Calculated properties

Compound & Case & Theory & Remark & Result \\
\hline
low-density a-InGaZnO$_4$ model with ρ = 4.75 g·cm⁻³ & 13 non-hydroxyl O atoms (those within 4 Å of the defect) at interstitial H (charge +1; as a hydroxyl; nearest metals Ga at 2.4 Å, Ga at 2.6 Å, Zn at 2.7 Å, Zn at 2.9 Å and In at 3.2 Å) & r²SCAN & not checked against measurements; a learned potential made the glass; without the cell's charged background, about 0.2 eV higher per unit of positive charge & average O 1s XPS binding-energy shift (initial-state approximation, referenced to the same atoms without the defect) 0.18 eV \\
a-SiO$_2$ (4.1 OH/nm²) & reaction [C2F3O2]* + Ru(EtCp)2 → EtCp* + [C2F3O2]Ru(EtCp) (Ru(EtCp)2 = bis(ethylcyclopentadienyl)ruthenium) at a full inhibitor layer of CF3COOH (bound by CF3COOH + OH* → C2O2F3* + H2O; 3.4 per nm²), 1.45 nm² surface unit cell & r2SCAN+rVV10 & not checked against measurements; one patch of a glass that a learned potential made; the slab has a lower form & reaction energy from the separated reactants to the adsorbed products 1.92 eV; reaction energy between isolated reactants and isolated products 2.53 eV \\